| compound | space group | system | functional | remark | IP [eV] |
|---|---|---|---|---|---|
| K$_{5}$AuCl$_{4}$ (100) surface | C2/m | 12.9 Å thick layer | HSE12s+SOC | - | 3.76 |
| Sr$_{2}$ZnSb$_{2}$ (100) surface | Cmc2$_{1}$ | 9.2 Å thick layer | r2SCAN | - | 3.81 |
| WMo$_{2}$S$_{5}$Te | Cm | nanosheet, 2-layer | PBEsol | doubtful | 4.49 |
| WTi$_{2}$VO$_{8}$ (100) surface | Cmmm | 9.8 Å thick layer | HSE06 | not the ground state | 5.84 |
| Mg$_{2}$STe (110) surface | I-42d | 6.4 Å thick layer | MS1 | - | 5.80 |
| BaSrCdAs2 | Cmc21 | (100) surface, 6.7 Å film | r2SCAN+D3(BJ)-ATM | - | 3.73 |
| Zr3Se4Te2 | - | S substituting for Te in a sheet, 16.7% S | r2SCAN | - | 5.43 |
| LiBaGaP$_{2}$ (110) surface | C2/m | 7.6 Å thick layer | HSE06 | - | 4.38 |
| SrHgO$_{2}$ (11-20) surface | R-3m | 11.5 Å thick layer | HSE06 | - | 5.30 |
| RbCaSb | P4/nmm | (100) surface, 10.7 Å film | HSE06 | - | 3.59 |
| K2CdO2 | Pbcn | (010) surface, 12.3 Å film | HSE06 | - | 4.15 |
| ZrP$_{2}$O$_{6}$F$_{2}$ | - | neutral oxygen vacancy (VO) in a sheet, calculated in a cell of 33 atoms | r2SCAN | doubtful | 7.68 |
| SrCaNI (11-20) surface | R-3m | 3.9 Å thick layer | HISS | - | 3.85 |
| Li$_{2}$SrGeS$_{4}$ (100) surface | I-42m | 9.8 Å thick layer | SOGGA | - | 6.37 |
| Pd$_{2}$SeS$_{3}$ (100) surface | P2$_{1}$ | 11.5 Å thick layer | HSE06 | - | 5.71 |
| WMoSe$_{2}$Te$_{2}$ | Cm | nanosheet, thickness 1 layer | rVV10 | - | 5.04 |